Simulation summary

AlN(0001), with NH2 on three in four of the top Al atoms and NH3 on the rest, reaction N-H* + Mo(NtBu)2(NMe2)2 → N-Mo(NtBu)2(NMe2)* + HNMe2 (Mo(NtBu)2(NMe2)2 = bis(tert-butylimido)bis(dimethylamido)molybdenum), 1.00 nm² cell | r2SCAN+rVV10 (remark: the polar slab has an unscreened field) | dTS(H–N) of the bond formed in the reaction: 1.21 Å | dTS(Mo–N) of the bond formed in the reaction: 2.54 Å | dTS(N–H) of the bond cleaved in the reaction: 1.39 Å | dTS(Mo–N) of the bond cleaved in the reaction: 2.19 Å | lower bound on ν_imag of the transition state: 554 1/cm | ΔE_ZPE of the transition state with respect to the isolated reactants: 0.03 eV
hydroxyl-terminated α-Al₂O₃(0001), 15.3 bridging OH per nm², reaction O-H* + Hf(NEt2)4 → O-Hf(NEt2)3* + HNEt2 (first ligand exchange), 1.37 nm² cell | r2SCAN+rVV10 | d(H–N) at the TS (bond formed): 1.22 Å | d(Hf–O) at the TS (bond formed): 2.25 Å | TS bond length of the O–H bond that is cleaved: 1.33 Å | TS bond length of the Hf–N bond that is cleaved: 2.28 Å | lower bound on ν_imag at the transition state: 524 1/cm